Computed values

terbium rhenium boride (TbReB4) in Pbam / DFT (r2SCAN) (remark: 4f levels left out) / calculated band gap with spin-orbit coupling: 0.00 eV
Sr-Ag-Au compound Sr2Ag2Au in C2/m / DFT (r2SCAN) / calculated band gap with spin-orbit coupling: 0.00 eV
Ba-Au-Al-Sn compound BaAuAl2Sn in I4mm / DFT (r2SCAN) / calculated band gap with spin-orbit coupling: 0.00 eV
cesium protactinium uranium sulfide (Cs4PaU3S12) in Im-3m / r2SCAN+rVV10 / calculated band gap with spin-orbit coupling: 0.76 eV